the reaction AlH3(N(CH3)3)* → AlH2(N(CH3)3)* + H* on Rh(111) precovered with 11.9 Al per nm², 1.01 nm² cell
functional: optB88-vdW//rev-vdW-DF2
remark: the same calculation in rev-vdW-DF2 missed its lab check on clean surfaces' barriers; the barrier may be too high, as the path starts above the reactants' lowest state; the surface itself rearranges; the layer rearranges into a higher form than its reference, and a lower one may exist; the search may have missed a lower arrangement of the layer
intrinsic activation energy of the surface step, from the adsorbed reactant: 0.77 eV
transition-state level on the energy profile, with the gas-phase reactant as zero: -0.89 eV
transition-state destabilization relative to the clean surface, both energies referenced to the gas (positive = less stable): 2.89 eV

the reaction HI* → H* + I* on Ru(0001) precovered with 2.5 acac per nm², 1.59 nm² cell, acac: acetylacetonate
functional: r2SCAN+rVV10//rev-vdW-DF2
remark: the same calculation in rev-vdW-DF2 missed its lab check on clean surfaces' barriers; an adsorbed state may be short-lived; only a state on top of the layer, and a chemisorbed one may have been missed; the layer rearranges into a higher form than its reference, and a lower one may exist; a lower path, on which other bonds change too, may exist; the saddle is mainly another motion than the bond's breaking
intrinsic activation energy of the surface step, from the adsorbed reactant: 0.37 eV

HCOOH* → COOH* + H* on Mo(321) already carrying 9.0 × 10¹⁴ CO/cm², A = 1.11 nm²
functional: RPBE//rev-vdW-DF2
remark: the surface itself rearranges; the layer has a lower arrangement that the search missed; the layer rearranges into a higher form than its reference, and a lower one may exist; the search may have missed a lower arrangement of the layer
intrinsic activation energy of the surface step, from the adsorbed reactant: 0.36 eV

the reaction Ir(Me-amd)(CO)2* → Ir(CO)2* + Me-amd* on Ir(111) precovered with 5.0 C2H5 per nm², 1.61 nm² cell, Me-amd: N,N'-dimethylacetamidinate
functional: r2SCAN+rVV10//rev-vdW-DF2
remark: the same calculation in rev-vdW-DF2 missed its lab check on clean surfaces' barriers; the barrier may be far too high, as the path may not begin at the reactant's lowest pose; the saddle has no imaginary mode on a rigid slab; the saddle is mainly another motion than the bond's breaking
intrinsic activation energy of the surface step, from the adsorbed reactant: 1.36 eV
transition-state level on the energy profile, with the gas-phase reactant as zero: -0.60 eV
transition-state destabilization relative to the clean surface, both energies referenced to the gas (positive = less stable): 3.11 eV